We ran r2SCAN+rVV10 on an isolated Ni adatom on Cu(110) under 3% biaxial compressive strain and found that its distance to the nearest Cu atom (at the easiest hop's saddle) is 2.28 Å, its height above the clean surface's outermost atom (at the easiest hop's saddle) is 0.83 Å, its Bader charge (at the easiest hop's saddle) is -0.10 e and its magnitude of its Hirshfeld spin moment (at the easiest hop's saddle) is 0.25 μB.